At the DFT (r2SCAN) level, MAX-phase GaV2N shows a formation energy of -0.86 eV per atom. Experiment gives FeSi2 (Cmce) a formation enthalpy of -18.6 kcal/mol (298 K). At the r2SCAN+rVV10 level, FeSi2 (iron disilicide) (P6222, No. 180) (no spin) shows a formation energy of 0.07 eV per atom.